{"formula": "BeTa4Te4", "sg": "Pbam", "xc": "rev-vdW-DF2", "net magnetic moment [μB/atom]": 0.00}
{"formula": "chromium tantalum oxide (CrTaO4)", "sg": "P2/m, No. 10", "xc": "r2SCAN+U", "density [g/cm³]": 7.07}
{"formula": "As2Te2Se", "sg": "R-3m", "xc": "r2SCAN+rVV10", "bulk modulus [GPa]": 36}
{"formula": "copper gold telluride (CuAuTe)", "sg": "Pnma, No. 62", "xc": "r2SCAN", "shear modulus [GPa]": 16, "Young's modulus [GPa]": 44}